Simulation summary

formula	case	theory	remark	result
wurtzite-type CoO(0001) surface with a bridging OH coverage of 5.7 nm⁻² (model of the native oxide of Co)	reaction O-H* + Hf(NMe2)4 → O-Hf(NMe2)3* + HNMe2 (Hf(NMe2)4 = tetrakis(dimethylamido)hafnium) at a full inhibitor layer of aniline (bound by aniline + OH* → C6H6N* + H2O; 3.6 per nm²), 1.40 nm² surface unit cell	r2SCAN+rVV10	-	transition-state H–N distance (reacting atoms) 2.23 Å; transition-state Hf–O distance (reacting atoms) 2.59 Å; reacting O-H distance at the transition state, shortest of 3 0.97 Å; d(O–H)_TS, longest of 3 reacting pairs 3.05 Å; transition-state Hf–N distance (reacting atoms) 2.09 Å
disordered RuO2 layer on Ru(0001), with 3.8 OH per nm² (a model of ruthenium's native oxide)	reaction [C6H5N]H* + Hf(NMe2)4 → [C6H5N]Hf(NMe2)3* + HNMe2 (Hf(NMe2)4 = tetrakis(dimethylamido)hafnium) at a full inhibitor layer of aniline (bound by aniline + OH* → C6H6N* + H2O; 3.8 per nm²), less one molecule per cell,, 1.57 nm² cell	r2SCAN+rVV10	its electronic state is in doubt; one patch of a glass that a learned potential made	shorter of the two reacting H-N distances at the TS 1.31 Å; max of the two reacting H-N distances at the TS 1.33 Å; shorter of the two reacting Hf-N distances at the TS 2.23 Å; max of the two reacting Hf-N distances at the TS 2.31 Å
amorphous HfO2 with 6.7 OH per nm²	reaction O-H* + Hf(NEtMe)4 → O-Hf(NEtMe)3* + HNEtMe (Hf(NEtMe)4 = tetrakis(ethylmethylamido)hafnium) at a full inhibitor layer of butylphosphonic acid (bound by BuPO3H2 + OH* → PC4H10O3* + H2O; 3.3 per nm²), less one molecule per cell,, 1.19 nm² cell	r2SCAN+rVV10	one patch of a glass that a learned potential made	transition-state H–N distance (reacting atoms) 1.03 Å; transition-state Hf–O distance (reacting atoms) 3.04 Å; transition-state O–H distance (reacting atoms) 1.90 Å; transition-state Hf–N distance (reacting atoms) 2.28 Å
clean (0001) surface of ruthenium	reaction [C5H6O2]H* + Hf(NEtMe)4 → [C5H6O2]Hf(NEtMe)3* + HNEtMe (Hf(NEtMe)4 = tetrakis(ethylmethylamido)hafnium) at a full inhibitor layer of acetylacetone (enol) (bound by Hacac → C5H7O2* + ½ H2; 2.5 per nm²), less one molecule per cell,, 1.57 nm² surface unit cell	r2SCAN+rVV10	-	transition-state H–N distance (reacting atoms) 1.52 Å; transition-state Hf–O distance (reacting atoms) 3.82 Å; transition-state O–H distance (reacting atoms) 1.08 Å; transition-state Hf–N distance (reacting atoms) 2.15 Å
amorphous Si₃N₄ with 4.3×10¹⁴ cm⁻² NH₂ and 4.3×10¹⁴ cm⁻² NH	reaction N-H* + HfCp(NMe2)3 → N-Hf(C5H5)(NMe2)2* + HNMe2 (HfCp(NMe2)3 = (cyclopentadienyl)tris(dimethylamido)hafnium) at a full inhibitor layer of 1,2,4-triazole (bound by triazole + NH2* → C2H2N3* + NH3; 3.4 per nm²), 1.16 nm² surface unit cell	r2SCAN+rVV10	an unconfirmed saddle; one patch of a glass that a learned potential made; the slab has a lower form	shorter of the two reacting H-N distances at the TS 1.21 Å; max of the two reacting H-N distances at the TS 1.41 Å; shorter of the two reacting Hf-N distances at the TS 2.21 Å; max of the two reacting Hf-N distances at the TS 4.25 Å
clean TiN(100)	reaction RuCp2 → C10H9Ru* + H* (by C-H scission, with the H going to the surface's N; RuCp2 = bis(cyclopentadienyl)ruthenium) at a full inhibitor layer of butanal (bound by butanal → C4H7O* + ½ H2; 5.6 per nm²), less one molecule per cell,, 1.78 nm² surface unit cell	r2SCAN+rVV10	a spectator ligand has slipped on or left its metal; an unconfirmed saddle	transition-state H–N distance (reacting atoms) 1.14 Å; transition-state C–H distance (reacting atoms) 1.59 Å; transition-state C–Ti distance (reacting atoms) 2.33 Å
clean (110) surface of tungsten	reaction [C6H17NSi2]H* + Hf(NMe2)4 → [C6H17NSi2]Hf(NMe2)3* + HNMe2 (Hf(NMe2)4 = tetrakis(dimethylamido)hafnium) at a full inhibitor layer of hexamethyldisilazane (bound by SiMe3(NHSiMe3) → Si2C6H18N* + ½ H2; 2.0 per nm²), 1.48 nm² surface unit cell	r2SCAN+rVV10	-	shorter of the two reacting H-N distances at the TS 1.28 Å; max of the two reacting H-N distances at the TS 1.38 Å; shorter of the two reacting Hf-N distances at the TS 2.26 Å; max of the two reacting Hf-N distances at the TS 2.48 Å
a-Al₂O₃ with an OH site density of 7.2 sites/nm²	reaction O-H* + Hf(NMe2)4 → O-Hf(NMe2)3* + HNMe2 (Hf(NMe2)4 = tetrakis(dimethylamido)hafnium) at a full inhibitor layer of (dimethylamino)trimethylsilane (bound by SiMe3(NMe2) + H* → SiC3H9* + C2H7N; 2.7 per nm²), 1.11 nm² surface unit cell	r2SCAN+rVV10	one patch of a glass that a learned potential made; the slab has a lower form	transition-state H–N distance (reacting atoms) 1.32 Å; transition-state Hf–O distance (reacting atoms) 2.40 Å; transition-state O–H distance (reacting atoms) 1.18 Å; transition-state Hf–N distance (reacting atoms) 2.26 Å